Computed values

Within DFT (LDA), AgY2NaSe4 in P2/m, #10 (remark: doubtful) is found to have an electron effective mass m* of 0.56 m_e.
HfAg3F7 in Cm, #8 was studied in DFT (PBEsol), where its electron effective mass m* equals 0.66 m_e.
Within optB88-vdW, LaIn2BiTe6 in Cm, #8 is found to have an electron effective mass m* of 0.29 m_e.
Mg2HgP2 in P3m1 was studied in DFT (r2SCAN), where its electron effective mass m* equals 0.23 m_e.
Within optPBE-vdW, Pb5SrSe6 in C2/m, #12 is found to have an electron effective mass m* of 0.20 m_e.
NaGaSiO4 in I-4 was studied in revTPSS, where its electron effective mass m* equals 0.46 m_e.
Within DFT (r2SCAN), MnRb2I4 in I4/mmm, #139 (remark: doubtful) is found to have an electron effective mass m* of 1.28 m_e.
Sn2MgGeO4 in I4mm, #107 was studied in optB88-vdW, where its electron effective mass m* equals 0.39 m_e.
Within HISS, PbCdTe2 in R3m, #160 is found to have an electron effective mass m* of 0.48 m_e.
Ca4Sr2TeSe5 in C2/m, #12 was studied in mBEEF (remark: doubtful), where its electron effective mass m* equals 0.42 m_e.
Within vdW-DF2, KScTe2 in P-3m1, #164 is found to have an electron effective mass m* of 0.94 m_e.
ZnLi2Br3Cl in Cm, #8 was studied in DFT (PBEsol), where its electron effective mass m* equals 0.37 m_e.